Relaxed structures from a DFT study of Zr on Si's site near the interface of Hf0.5Zr0.5O2/SiO2 on Si(001)

They can include metastable forms and reference structures, such as a clean host or a free molecule. Learned potentials proposed many of the starting structures, and made any amorphous part.

A periodic cell (H8Hf34O260Si243Zr33), relaxed in HSE06:
578
Lattice="10.8885 10.8885 0 -10.8885 10.8885 0 1.0861 -0.355 38.0228" pbc="T T T"
O -2.58 8.126 0.224
O -8.026 13.634 0.17
O 2.855 13.623 0.172
O -2.587 19.004 0.227
Si -1.447 9.287 0.267
Si 4.037 14.74 0.301
Si -6.883 14.791 0.318
Si -1.431 20.143 0.268
Si 1.602 1.745 0.429
Si 1.992 7.081 0.389
Si -6.778 9.408 0.449
Si 1.605 12.613 0.435
Si 2.019 17.949 0.385
Si -3.69 6.98 0.516
Si 4.106 9.403 0.455
Si -3.701 17.865 0.53
Si -1.71 3.584 0.633
Si 7.51 12.69 0.591
Si -3.397 12.76 0.748
Si -1.705 14.491 0.694
Si 0.23 8.177 1.558
Si -8.054 10.965 1.641
Si 0.248 19.042 1.556
Si 8.487 10.906 1.722
Si 2.832 10.954 1.653
Si -5.251 13.747 1.749
Si 5.676 13.674 1.677
Si 3.036 16.357 1.731
Si -2.577 5.396 1.819
Si 2.999 5.493 1.751
Si -5.253 8.205 1.769
Si 5.628 8.205 1.778
Si -2.405 10.918 1.758
Si 0.103 2.773 1.867
Si 0.12 13.654 1.881
Si -2.58 16.306 1.853
Si -1.106 6.813 3.011
Si -9.36 9.549 3.008
Si 1.52 9.551 3.02
Si -6.632 12.293 3.018
Si 4.276 12.28 3.003
Si -1.095 17.709 3.026
Si 1.546 4.172 3.093
Si -6.546 6.812 3.144
Si -3.858 9.582 3.075
Si 7.036 9.584 3.065
Si 1.571 15.058 3.087
Si -1.104 1.299 3.2
Si -3.964 4.118 3.174
Si 4.331 6.82 3.156
Si -1.093 12.193 3.223
Si -3.97 15.048 3.224
Si -2.539 2.717 4.447
Si 2.914 2.76 4.41
Si -7.978 8.204 4.397
Si -2.486 8.176 4.393
Si 2.903 8.21 4.409
Si -5.262 10.934 4.404
Si 5.633 10.928 4.404
Si 2.934 13.642 4.4
Si -2.481 19.075 4.395
Si 0.204 5.507 4.46
Si -10.632 10.849 4.508
Si 0.261 10.85 4.527
Si -2.539 13.614 4.459
Si 0.218 16.389 4.456
Si -5.244 5.478 4.552
Si 5.631 5.508 4.586
Si 1.597 1.385 5.809
Si -1.162 4.104 5.787
Si 4.244 4.099 5.83
Si -3.833 6.846 5.822
Si 1.563 6.859 5.799
Si 7.057 6.867 5.836
Si -1.154 9.509 5.816
Si 9.738 9.516 5.815
Si -6.607 9.558 5.775
Si 4.284 9.56 5.779
Si -3.907 12.267 5.798
Si 1.611 12.276 5.81
Si 6.984 12.266 5.796
Si -1.153 14.996 5.791
Si 4.255 14.984 5.822
Si 1.57 17.748 5.795
Si 0.206 2.743 7.15
Si -2.527 10.9 7.13
Si 8.363 10.903 7.132
Si 0.214 13.632 7.149
Si -2.499 5.46 7.181
Si 2.903 5.489 7.158
Si -5.23 8.205 7.15
Si 0.204 8.171 7.185
Si 5.658 8.216 7.164
Si -7.94 10.92 7.175
Si 2.954 10.922 7.181
Si -5.253 13.633 7.157
Si 5.64 13.631 7.156
Si -2.496 16.354 7.181
Si 2.911 16.375 7.15
Si 0.207 19.06 7.179
Si -1.175 1.378 8.493
Si -3.89 4.095 8.515
Si 1.556 4.129 8.507
Si -6.594 6.824 8.504
Si 4.293 6.826 8.507
Si -9.318 9.542 8.512
Si 1.571 9.543 8.513
Si -3.863 9.56 8.514
Si 7.027 9.568 8.523
Si -6.576 12.28 8.537
Si -1.173 12.264 8.488
Si 4.316 12.283 8.542
Si -3.889 14.986 8.512
Si 1.561 15.019 8.505
Si -1.147 6.818 8.552
Si -1.144 17.71 8.552
Si 2.951 2.798 9.85
Si 0.168 10.882 9.841
Si 11.056 10.882 9.841
Si -5.242 5.46 9.875
Si 0.207 5.455 9.903
Si 5.647 5.46 9.874
Si -7.937 8.194 9.871
Si -2.524 8.19 9.891
Si 2.951 8.195 9.874
Si 8.366 8.192 9.892
Si -5.196 10.925 9.883
Si 5.695 10.93 9.89
Si -2.541 13.61 9.867
Si 8.346 13.61 9.872
Si 2.953 13.688 9.851
Si 0.21 16.344 9.9
Si 1.561 1.391 11.084
Si 1.561 12.281 11.083
Si -1.204 4.097 11.211
Si -3.902 6.829 11.231
Si 1.584 6.834 11.231
Si 6.987 6.83 11.231
Si -6.533 9.545 11.209
Si 4.356 9.547 11.212
Si -1.203 14.985 11.208
Si 1.585 17.723 11.23
Si 4.315 4.118 11.282
Si -1.184 9.552 11.275
Si 9.705 9.552 11.277
Si -3.862 12.26 11.298
Si 7.027 12.262 11.306
Si 4.315 15.008 11.284
Si 0.174 2.665 12.444
Si -7.921 10.985 12.41
Si 2.967 10.986 12.411
Si 0.173 13.554 12.443
Si -2.552 5.476 12.584
Si 2.965 5.529 12.617
Si -5.206 8.193 12.644
Si 0.218 8.187 12.589
Si 5.683 8.193 12.645
Si -2.552 16.363 12.584
Si 2.964 16.419 12.618
Si 0.219 19.075 12.589
Si -2.558 10.862 12.708
Si 8.331 10.862 12.712
Si -5.212 13.631 12.668
Si 5.676 13.633 12.672
Si 1.532 4.054 13.716
Si 1.531 14.943 13.716
Si -9.22 9.616 13.752
Si 1.668 9.617 13.752
Si -1.159 6.829 13.937
Si -6.61 12.213 13.935
Si -1.102 12.222 13.937
Si 4.278 12.214 13.937
Si 9.788 12.222 13.938
Si -1.159 17.716 13.937
Si -3.877 15.023 14.036
Si 7.012 15.026 14.036
Si -6.634 6.934 14.059
Si 4.254 6.934 14.059
Si -3.883 9.491 14.161
Si 7.005 9.491 14.163
Si 2.623 2.529 15.074
Si 0.045 5.191 15.071
Si 2.622 13.419 15.074
Si 0.043 16.079 15.072
Si 0.565 0.196 15.172
Si -2.164 2.98 15.194
Si -7.607 8.788 15.224
Si 3.28 8.789 15.224
Si -5.79 10.415 15.238
Si 5.098 10.415 15.239
Si 0.563 11.085 15.172
Si -2.164 13.866 15.197
Si -5.033 5.78 15.326
Si 5.854 5.78 15.326
Si -2.646 7.857 15.475
Si 8.243 7.855 15.476
O 1.564 1.408 15.609
O 1.561 12.298 15.608
O -1.048 4.096 15.671
O -1.05 14.983 15.672
O -3.827 6.78 15.778
O 7.063 6.777 15.778
H 0.831 5.815 16.156
H 0.83 16.704 16.157
O 3.054 3.335 16.416
O 3.052 14.226 16.415
O -2.715 13.097 16.529
O 8.169 13.102 16.525
O 0.326 10.265 16.574
H -5.512 10.844 16.638
H 5.375 10.843 16.64
O 0.327 21.151 16.573
O 5.122 5.417 16.735
O 2.5 8.668 16.693
O 5.125 16.301 16.734
O 2.5 19.553 16.691
O -1.971 8.113 16.958
O -1.972 18.999 16.96
Si 1.298 9.379 17.544
Si 1.299 20.265 17.542
O 6.473 14.448 17.924
O -4.412 14.454 17.913
Si 2.588 3.397 17.962
O -0.842 5.94 17.994
Si -3.026 13.626 18.025
Si 7.862 13.626 18.023
Si 2.587 14.286 17.962
O -0.844 16.827 17.999
O 1.07 4.003 18.08
Si 5.314 4.661 18.139
O 1.068 14.89 18.081
Si 5.313 15.549 18.14
Si -1.091 7.528 18.201
O 0.345 8.268 18.228
Si -1.09 18.416 18.203
O 0.347 19.154 18.227
O -1.665 3.505 18.499
O -1.665 14.392 18.502
O 3.826 4.22 18.639
Si -0.384 4.52 18.643
O -8.229 12.807 18.582
O 2.662 12.807 18.58
O 3.823 15.111 18.639
Si -0.384 15.407 18.646
O -8.903 10.273 18.699
O 1.982 10.275 18.703
O -3.426 12.421 18.997
O 7.475 12.412 18.989
O -4.955 5.587 19.314
O 5.937 5.584 19.315
Si -8.818 11.659 19.535
Si 2.07 11.663 19.536
O -1.864 7.762 19.635
O -1.86 18.653 19.638
O 0.565 1.258 19.912
O 0.564 12.154 19.908
O -4.235 10.105 19.997
O 6.659 10.101 19.99
O -0.166 4.759 20.217
O -0.163 15.646 20.22
Si -3.359 11.457 20.279
Si 7.534 11.453 20.274
O 9.125 11.147 20.465
O -1.766 11.155 20.461
Si -4.513 5.22 20.829
Si -4.506 16.105 20.829
O -7.946 11.496 20.878
O 2.94 11.502 20.881
Si -0.501 1.031 21.077
O -3.065 4.578 21.106
Si -0.501 11.923 21.074
O -3.058 15.464 21.106
Si -1.678 8.008 21.231
Si -1.675 18.898 21.235
Hf -4.886 8.822 21.326
Hf 6.008 8.817 21.317
O -4.523 6.693 21.524
O 6.371 6.689 21.524
O -5.594 15.068 21.471
O 5.286 15.073 21.47
O -0.499 8.961 21.594
O -0.499 19.851 21.605
O 3.27 5.774 21.704
O -3.81 12.114 21.673
O 7.079 12.116 21.664
O 3.264 16.669 21.711
Zr -1.162 4.479 21.831
Zr -1.158 15.372 21.836
O -0.852 2.419 21.906
O -6.731 8.255 21.926
O 4.164 8.25 21.927
O -0.853 13.31 21.908
O -3.02 8.59 22.042
O 7.869 8.591 22.043
O -1.549 6.607 22.091
O -1.548 17.497 22.094
O 2.868 3.164 22.197
Si 3.904 4.383 22.231
O 1.571 7.706 22.177
O 2.863 14.057 22.204
Si 3.898 15.277 22.235
O 1.566 18.598 22.19
O 0.145 0.29 22.369
Si 3.034 7.2 22.408
O 0.147 11.179 22.361
Si 3.031 18.095 22.416
O -5.458 10.275 22.618
O 5.438 10.271 22.606
Hf -7.738 11.946 22.79
Hf 3.147 11.949 22.795
Zr 0.705 9.24 23.141
O 0.403 4.793 23.172
O 0.404 15.687 23.181
Zr 0.704 20.132 23.153
O -8.289 9.987 23.306
O 2.598 9.983 23.295
Zr -3.297 6.651 23.358
Zr -3.294 17.54 23.363
Hf -4.297 11.756 23.567
Hf 6.593 11.754 23.558
O -5.995 12.825 23.605
O 4.899 12.83 23.598
O 1.601 1.832 23.749
O 1.596 12.722 23.75
O 3.855 4.608 23.886
O -4.415 5.032 23.859
O 3.85 15.501 23.89
O -4.41 15.92 23.863
Hf -0.442 1.561 23.975
O -2.026 4.885 23.958
Hf -0.444 12.451 23.968
O -2.47 12.88 24.035
O 8.421 12.879 24.029
O -2.024 15.777 23.967
O 3.355 7.213 24.078
O -5.003 7.624 24.093
O 5.888 7.62 24.092
O 3.352 18.113 24.086
Hf 1.858 3.838 24.208
Zr -6.44 9.216 24.171
Zr 4.451 9.209 24.152
Hf 1.856 14.727 24.217
O 0.593 7.839 24.695
O 0.59 18.733 24.709
Zr -0.451 6.035 24.76
O -2.156 7.454 24.824
O -0.253 10.646 24.774
O 10.646 10.65 24.791
Zr -0.453 16.924 24.772
O -2.154 18.345 24.828
O -4.639 10.172 24.937
O 6.25 10.169 24.927
Hf 5.048 5.935 25.029
Hf 5.047 16.826 25.03
O -7.168 11.219 25.126
O 3.722 11.223 25.098
Zr -3.369 14.517 25.065
Zr 7.518 14.516 25.055
O 0.126 3.074 25.298
O 0.121 13.959 25.302
O 1.399 5.488 25.476
O 1.393 16.38 25.49
O -4.309 12.586 25.563
O 6.583 12.584 25.554
Zr -6.344 13.094 25.766
Zr 4.551 13.088 25.761
O 2.713 3.023 25.939
O 2.717 13.902 25.938
Hf 2.161 7.319 26.047
O -5.293 14.922 25.972
O 5.594 14.918 25.97
O -7.177 8.777 26.08
O 3.714 8.773 26.057
Hf 2.154 18.22 26.055
O -4.178 6.268 26.362
O 6.716 6.279 26.366
O -1.079 5.992 26.634
O 3.772 6.049 26.56
O -2.253 9.753 26.579
O 8.635 9.756 26.575
O 3.759 16.939 26.551
O -1.085 16.894 26.652
Hf -2.574 7.568 26.83
Hf 8.314 7.588 26.835
Hf -0.341 10.441 26.818
Hf 10.543 10.444 26.838
Zr -4.042 10.638 26.808
Zr 6.832 10.634 26.802
O 1.478 0.785 26.93
O 1.281 9.115 26.907
Zr 3.036 10.47 26.944
O 1.474 11.667 26.9
O 1.281 20.018 26.931
O -2.893 3.732 26.954
Zr -7.852 10.478 26.973
O -2.891 14.637 26.96
O -0.93 1.471 27.114
O -0.939 12.353 27.124
Hf 0.94 2.721 27.201
Hf 0.94 13.606 27.207
O -6.181 11.799 27.398
O 4.734 11.761 27.375
O -4.357 8.802 27.607
O 6.542 8.802 27.628
Zr -4.38 15.82 27.931
Zr 6.505 15.792 27.927
O 1.896 6.857 28.089
O -0.919 7.9 28.09
O 1.895 17.769 28.099
O -0.914 18.813 28.096
O -3.619 12.038 28.229
O 7.293 12.02 28.221
O -0.487 3.915 28.255
O -0.497 14.808 28.266
O 2.253 3.756 28.395
O 2.257 14.668 28.37
Hf -2.008 13.385 28.459
Hf 8.887 13.39 28.451
O 4.925 14.528 28.498
O -5.972 14.56 28.495
Zr 3.348 16.368 28.536
Zr 3.367 5.464 28.552
O -2.841 6.125 28.559
O -2.848 17.06 28.598
Hf -0.914 5.858 28.802
Hf -0.915 16.756 28.801
O -5.691 6.393 28.871
O 5.213 6.404 28.903
O 2.803 9.692 28.909
O -0.246 10.303 28.897
O 10.627 10.332 28.932
Zr 0.845 8.501 29.022
O -8.109 9.699 28.955
Zr 0.828 19.407 29.053
Zr -5.288 12.785 29.26
Zr 5.627 12.758 29.259
Hf -5.151 8.308 29.416
O 0.957 12.781 29.393
O 0.917 1.866 29.46
Hf 5.777 8.333 29.462
O 7.305 14.338 29.469
O -3.589 14.368 29.457
O -5.484 10.462 29.681
O 5.414 10.458 29.703
O 3.756 12.385 29.925
O -7.149 12.395 29.963
O 0.177 6.946 30.191
O 0.183 17.821 30.188
Hf 2.356 2.964 30.292
O -1.641 12.714 30.337
O 9.257 12.745 30.338
Hf 2.401 13.862 30.268
O 2.91 5.1 30.444
O -3.554 7.958 30.37
O 2.923 15.98 30.435
O 7.364 8.19 30.482
Hf -7.26 10.363 30.59
Hf 3.602 10.354 30.571
Zr 0.07 11.391 30.592
Zr 10.896 11.367 30.667
O -1.342 4.662 30.818
O 0.992 9.351 30.92
O -1.313 15.528 30.857
O -6.462 8.47 30.966
O 4.418 8.476 30.973
O 0.897 20.24 30.974
O 5.868 13.37 31.328
O -5.076 13.462 31.312
Zr 7.934 14.118 31.476
Zr -2.994 14.242 31.46
O 2.048 11.764 31.637
O 1.993 0.85 31.692
O 1.053 3.717 31.732
O 1.094 14.558 31.728
Si -3.232 8.322 31.901
Si -0.314 4.523 32.043
Si 7.721 8.419 32.036
O -3.593 9.868 32.124
O 3.546 14.267 32.13
Si -0.269 15.356 32.071
O 3.481 3.388 32.167
O -3.807 4.904 32.188
Hf 0.288 7.895 32.193
O -1.714 7.973 32.214
O -3.811 15.918 32.156
Hf 0.279 18.73 32.221
O 2.393 7.235 32.347
O 2.42 18.1 32.337
O -1.709 18.739 32.283
O 7.502 9.973 32.389
O 9.91 11.017 32.392
O -0.652 11.068 32.384
Zr 2.504 5.204 32.55
Si -6.058 13.53 32.615
Si 4.862 13.486 32.605
Zr 2.553 16.069 32.552
O 0.324 5.85 32.691
O 7.833 12.605 32.729
O 0.376 16.687 32.702
O -4.362 7.54 32.839
O -7.619 9.857 32.783
O 3.232 9.86 32.769
O -3.168 12.839 32.795
O 6.517 7.642 32.899
Hf -6.805 7.955 33.028
Hf 4.059 7.983 33.041
Si 8.434 11.146 33.026
O -6.594 12.04 33.001
O 4.295 12.018 33.011
O 4.735 16.826 33.045
O 4.738 5.992 33.052
Zr -2.445 11.106 33.103
Si -8.097 11.379 33.083
Si 2.781 11.388 33.059
O -1.103 3.616 33.166
Si -4.509 5.907 33.204
Si 6.377 5.993 33.214
O -1.048 14.469 33.209
O 5.445 14.211 33.947
O 0.243 8.727 34.008
O -5.49 14.266 33.959
O 0.295 19.559 34.023
O 1.965 0.799 34.402
O 1.944 11.692 34.372
O 2.432 5.261 34.505
O 2.468 16.103 34.509
O -3.711 5.818 34.622
O 8.265 10.958 34.645
O -3.718 16.724 34.627
Si -0.902 3.446 34.822
O 3.41 7.67 34.903
Si -0.898 14.242 34.855
O 3.44 18.521 34.89
O -2.962 10.776 34.975
O 0.615 2.882 35.175
O 0.642 13.756 35.227
O -1.646 7.456 35.336
O -2.001 13.147 35.28
O 8.798 13.397 35.338
O -1.595 18.256 35.349
O 3.453 2.612 35.442
O -1.261 4.909 35.395
Si -0.16 8.147 35.449
O 3.503 13.421 35.438
Si 1.956 1.966 35.539
Si 2.443 6.511 35.531
Si 1.981 12.822 35.545
Si 5.125 13.683 35.472
Si -5.822 13.79 35.499
O -1.365 15.659 35.467
Si 2.482 17.359 35.529
Si -0.124 18.98 35.458
Si -2.414 6.053 35.583
O 6.211 12.462 35.612
Si -2.426 16.895 35.608
Si 7.821 12.138 35.655
O -4.735 12.592 35.716
O 0.931 7.019 35.814
Si -3.175 12.114 35.821
O 0.969 17.852 35.83
O -0.117 9.235 36.688
O 5.45 14.683 36.721
O -5.516 14.805 36.743
O -0.09 20.073 36.689
O 1.886 1.268 37.001
O 2.862 5.952 36.998
O 1.908 12.112 37
O 2.921 16.81 36.994
O -3.026 6.007 37.085
O -3.052 16.893 37.104
O 8.162 11.7 37.161
H -0.148 3.65 37.323
H -5.044 9.62 37.261
H 5.842 9.624 37.271
O -2.835 11.822 37.344
H -0.189 14.512 37.356
O -6.782 7.927 38.002
O 4.104 7.925 37.999
